Crystal  Space group  Case  Theory  Remark  Formation energy E_f [eV]
monoclinic PtAu3  C2/m  neutral vacancy on the Pt sublattice (V_Pt), Pt-rich case, periodic cell with 32 atoms  WC  doubtful: it includes the strain energy of another functional's geometry  1.13